First-principles data

near-interface O vacancy with 2 N substituted for 2 O beside it, for amorphous Al2O3 on amorphous InGaZn4O7, 0.1 angstroms inside the Al2O3 (amorphous) from interface 1; r²SCAN (remark: one site in one model; shallow levels aren't counted; involves a charge at which two N have bonded as N2 or its anion; the defect moves or rebonds away from this site; includes a wider rearrangement of the stack); stable charge state at the VBM of amorphous InGaZn4O7: 6 e